Computed values

thortveitite-type cadmium pyrovanadate (-3.6% equibiaxial strain in (001), other strain components zero) was studied in DFT-r2SCAN, where its direction-averaged hole mass m_h (harmonic mean) equals 1.791 m0 and its average of the two in-plane principal stresses (tension taken as positive) equals -8.242 GPa.
BiPb2NbO6 (Amm2, #38) was studied in DFT-PBEsol, where its direction-averaged hole mass m_h (harmonic mean) equals 0.607 m0.
Ga2CS (P3m1, #156) was studied in DFT (LDA), where its direction-averaged hole mass m_h (harmonic mean) equals 0.365 m0.
Within DFT-PBEsol, Li2PNO2 (Cmc21) (+1% biaxial strain in the (010) plane) (remark: doubtful) is found to have a direction-averaged hole mass m_h (harmonic mean) of 5.139 m0.
Y3Si6N11 (P4bm, #100) (ε_biax = -1.5% in the (001) plane) was studied in DFT-PBEsol, where its direction-averaged hole mass m_h (harmonic mean) equals 1.444 m0, its E_strain equals 6.416 meV per atom and its average of the two in-plane principal stresses (tension taken as positive) equals -5.680 GPa.
ordered Sn2.25Si0.75O4 (C222, #21) was studied in r2SCAN+rVV10 (remark: doubtful), where its direction-averaged hole mass m_h (harmonic mean) equals 1.669 m0.
Within rSCAN, ordered Cs0.5Rb0.5Cl (P4/mmm, #123) (remark: doubtful) is found to have a direction-averaged hole mass m_h (harmonic mean) of 1.345 m0.
ordered Sc0.5Al0.5N (Cm, #8) (-1.5% uniaxial strain parallel to [001]) was studied in LAK, where its direction-averaged hole mass m_h (harmonic mean) equals 1.001 m0.
Within DFT-PBEsol, ordered Hf0.5Zr0.5Se2 (P2_1/m, #11) (-3% uniaxial strain parallel to [100]) is found to have a direction-averaged hole mass m_h (harmonic mean) of 0.270 m0.
Within TPSS, a sheet of As4Se4BrClI2 (+2.25% uniaxial strain along a shortest lattice vector) is found to have a direction-averaged hole mass m_h (harmonic mean) of 1.150 m0.
PAsO4 (Pnma) (-3% biaxial strain in the (100) plane) was studied in GLLB-SC, where its direction-averaged hole mass m_h (harmonic mean) equals 2.583 m0.
Within DFT-r2SCAN, GaBN2 (P3m1, #156) is found to have a direction-averaged hole mass m_h (harmonic mean) of 0.694 m0.
ordered Ga0.8Al0.2P0.4As0.6 (R3m, #160) was studied in DFT (LDA), where its direction-averaged hole mass m_h (harmonic mean) equals 0.155 m0.
Within DFT-PBEsol, ordered Cs0.5Rb0.5PbCl3 (P4/mmm, #123) is found to have a direction-averaged hole mass m_h (harmonic mean) of 0.179 m0.
ZrSn3S8 (R-3m, #166) was studied in DFT-r2SCAN, where its direction-averaged hole mass m_h (harmonic mean) equals 0.946 m0.
A sheet of SnBiSbTe4 (+2% uniaxial strain in its plane, at right angles to a shortest lattice vector) was studied in DFT-PBEsol, where its direction-averaged hole mass m_h (harmonic mean) equals 0.392 m0.
Ag2O3 (Fdd2) (-1.5% uniaxial strain along [001], other dimensions held) was studied in DFT-PBEsol, where its direction-averaged hole mass m_h (harmonic mean) equals 2.662 m0, its E_strain equals 0.959 meV per atom and its tension-positive uniaxial stress equals -1.304 GPa.
Within DFT-PBEsol, In2GaAlO6 (P-6m2) (at 8 GPa) is found to have a direction-averaged hole mass m_h (harmonic mean) of 1.798 m0.
Within mBJ, Na6S5O (P31m, #157) (ε_biax = +1.2% in the (0001) plane) (remark: doubtful) is found to have a direction-averaged hole mass m_h (harmonic mean) of 7.180 m0.
GeSi5N8 (Pm) (+1% uniaxial strain along [100]) was studied in DFT-PBE, where its direction-averaged hole mass m_h (harmonic mean) equals 1.114 m0, its E_strain equals 0.897 meV per atom and its tension-positive uniaxial stress equals 2.779 GPa.
Within DFT-r2SCAN, scheelite-type strontium tungsten oxide (ε_biax = -4.5% in the (001) plane) is found to have a direction-averaged hole mass m_h (harmonic mean) of 2.201 m0 and an average of the two in-plane principal stresses (tension taken as positive) of -8.342 GPa.
VPO5 (oxovanadium(V) phosphate) (C2/c, #15) was studied in DFT-r2SCAN (remark: doubtful), where its direction-averaged hole mass m_h (harmonic mean) equals 2.624 m0.
KLaTi2O6 (P4/mmm) (+3.6% shear strain between [100] and [001]) was studied in DFT (LDA) (remark: doubtful), where its direction-averaged hole mass m_h (harmonic mean) equals 1.266 m0.
Mg3Si2GeN6 (P31m, #157) was studied in DFT-PBEsol (remark: doubtful), where its direction-averaged hole mass m_h (harmonic mean) equals 0.862 m0.
InVC2 (P6_3mc, #186) was studied in DFT-PBE, where its direction-averaged hole mass m_h (harmonic mean) equals 0.691 m0.
In2AlN3 (Cmc2_1, #36) (ε_biax = +1.5% in the (100) plane) was studied in DFT-PBEsol, where its direction-averaged hole mass m_h (harmonic mean) equals 0.226 m0, its E_strain equals 5.283 meV per atom and its average of the two in-plane principal stresses (tension taken as positive) equals 4.341 GPa.
ordered Mg0.5Zn0.25Hg0.25S0.25Te0.75 (Pmm2, #25) (ε_biax = -1% in the (001) plane) was studied in DFT-PBEsol, where its direction-averaged hole mass m_h (harmonic mean) equals 0.482 m0, its E_strain equals 0.848 meV per atom and its average of the two in-plane principal stresses (tension taken as positive) equals -0.456 GPa.
GeSn2N4 (P21/m) was studied in DFT (LDA) (remark: doubtful), where its direction-averaged hole mass m_h (harmonic mean) equals 6.748 m0.
Within LAK, ZnSiO3 (zinc metasilicate) (C2/m, #12) (remark: doubtful) is found to have a direction-averaged hole mass m_h (harmonic mean) of 1.248 m0.
Rb4Pd3Ni3S8 (C2, #5) (ε_biax = +1% in the (001) plane) was studied in DFT-PBEsol (remark: doubtful), where its direction-averaged hole mass m_h (harmonic mean) equals 3.490 m0.
Within r2SCAN+rVV10, LaVAs2Cl2 (Pm) (remark: doubtful) is found to have a direction-averaged hole mass m_h (harmonic mean) of 1.245 m0.
Si2CO6 (C222, #21) was studied in DFT (LDA) (remark: doubtful), where its direction-averaged hole mass m_h (harmonic mean) equals 2.326 m0.